Computed values

Within r2SCAN, LaZnIn2 (space group Cmcm, No. 63) is found to have a width of hyperbolic range of 0.00 eV and a mean interband ε2 from 800 to 2500 nm of 41.
SrPdGe3 (space group I4mm, No. 107) was studied in r2SCAN, where its width of hyperbolic range equals 0.00 eV and its mean interband ε2 from 800 to 2500 nm equals 30.
YRh2Ga5 (space group Immm, No. 71) was studied in r2SCAN, where its width of hyperbolic range equals 0.00 eV and its mean interband ε2 from 800 to 2500 nm equals 35.
Within r²SCAN+rVV10, AuSb2Te (space group R-3m, No. 166) is found to have a width of hyperbolic range of 0.00 eV and a mean interband ε2 from 800 to 2500 nm of 56.
Within r2SCAN, Fe2Ni2Cu (space group C2/m) is found to have a width of hyperbolic range of 0.00 eV and a mean interband ε2 from 800 to 2500 nm of 26.
Within r2SCAN, Mo5Mn (space group Cmmm) is found to have a width of hyperbolic range of 0.00 eV and a mean interband ε2 from 800 to 2500 nm of 59.
SrLa2YSe4 (space group P2/m, No. 10) was studied in r²SCAN+rVV10, where its width of hyperbolic range equals 0.00 eV and its mean interband ε2 from 800 to 2500 nm equals 5.1.
Within r2SCAN, Y6PtAu5 (space group Immm, No. 71) is found to have a width of hyperbolic range of 0.00 eV and a mean interband ε2 from 800 to 2500 nm of 26.
Within r2SCAN, Mg2Cu (space group I4/mcm, No. 140) is found to have a width of hyperbolic range of 0.00 eV and a mean interband ε2 from 800 to 2500 nm of 53.
Within r2SCAN, MgIn4 (space group P4/mmm, No. 123) is found to have a width of hyperbolic range of 0.00 eV and a mean interband ε2 from 800 to 2500 nm of 92.
PdZn2 (space group Cmcm, No. 63) was studied in r2SCAN, where its width of hyperbolic range equals 0.00 eV and its mean interband ε2 from 800 to 2500 nm equals 30.
La2Pd4CuGe3 (space group P-4m2, No. 115) was studied in r2SCAN, where its width of hyperbolic range equals 0.00 eV and its mean interband ε2 from 800 to 2500 nm equals 31.
LaSe2S (space group Cmcm) was studied in r²SCAN+rVV10, where its width of hyperbolic range equals 2.67 eV and its mean interband ε2 from 800 to 2500 nm equals 6.3.
BaRhIn4 (space group Pmma) was studied in r2SCAN, where its width of hyperbolic range equals 0.00 eV and its mean interband ε2 from 800 to 2500 nm equals 32.
Ag3Ga2 (space group Pnma, No. 62) was studied in r2SCAN, where its width of hyperbolic range equals 0.00 eV and its mean interband ε2 from 800 to 2500 nm equals 66.
Within r2SCAN, Li3Pt2Ge2 (space group R-3m, No. 166) is found to have a width of hyperbolic range of 0.00 eV and a mean interband ε2 from 800 to 2500 nm of 15.
Within r2SCAN, Sr2Pd3AgZn4 (space group P-4m2) is found to have a width of hyperbolic range of 0.00 eV and a mean interband ε2 from 800 to 2500 nm of 40.
Ti3SnO (space group Cmcm) was studied in r2SCAN, where its width of hyperbolic range equals 0.00 eV and its mean interband ε2 from 800 to 2500 nm equals 37.
Within r2SCAN, BaPd2Al (space group R-3m, No. 166) is found to have a width of hyperbolic range of 0.00 eV and a mean interband ε2 from 800 to 2500 nm of 28.
Within r2SCAN, Y6SiSe2S3 (space group C2/m, No. 12) is found to have a width of hyperbolic range of 0.00 eV and a mean interband ε2 from 800 to 2500 nm of 15.
Within r2SCAN, Ni3Ir (space group Imm2, No. 44) is found to have a width of hyperbolic range of 0.00 eV and a mean interband ε2 from 800 to 2500 nm of 68.
Ti6RhSn2 (space group P-62m, No. 189) was studied in r2SCAN, where its width of hyperbolic range equals 0.00 eV and its mean interband ε2 from 800 to 2500 nm equals 32.
Ca3Ag9In2 (space group Immm, No. 71) was studied in r2SCAN, where its width of hyperbolic range equals 0.00 eV and its mean interband ε2 from 800 to 2500 nm equals 54.
Sc4MgNi5 (space group P4/mmm, No. 123) was studied in r2SCAN, where its width of hyperbolic range equals 0.00 eV and its mean interband ε2 from 800 to 2500 nm equals 19.
Within r2SCAN, Ni3Zn2Al (space group P-3m1, No. 164) is found to have a width of hyperbolic range of 0.00 eV and a mean interband ε2 from 800 to 2500 nm of 12.
CaZr2Zn6 (space group P6/mmm) was studied in r2SCAN, where its width of hyperbolic range equals 0.00 eV and its mean interband ε2 from 800 to 2500 nm equals 41.
Within r2SCAN, Ca2Pd2AgIn5 (space group P4/mbm, No. 127) is found to have a width of hyperbolic range of 0.00 eV and a mean interband ε2 from 800 to 2500 nm of 45.
PdAg2Zn5 (space group I4/mmm) was studied in r2SCAN, where its width of hyperbolic range equals 0.00 eV and its mean interband ε2 from 800 to 2500 nm equals 22.
Within r2SCAN, hexagonal Ni2In is found to have a width of hyperbolic range of 0.00 eV and a mean interband ε2 from 800 to 2500 nm of 41.
Tl (space group P63/mmc) was studied in r2SCAN, where its width of hyperbolic range equals 0.00 eV and its mean interband ε2 from 800 to 2500 nm equals 33.
ZnTi4N3 (space group P63/mmc, No. 194) was studied in r2SCAN, where its width of hyperbolic range equals 0.00 eV and its mean interband ε2 from 800 to 2500 nm equals 43.
La4Sb3Te (space group I4/mmm, No. 139) was studied in r²SCAN+rVV10, where its width of hyperbolic range equals 0.00 eV and its mean interband ε2 from 800 to 2500 nm equals 1.7.